Calculated properties

## Cu2CdSnTe2S2 (Fmm2)
HSE06 results
remark: doubtful: it includes the strain energy of another functional's geometry
ΔE_mix vs. I-42m Cu₂CdSnTe₄ and I-42m Cu₂CdSnS₄: 46.20 meV per atom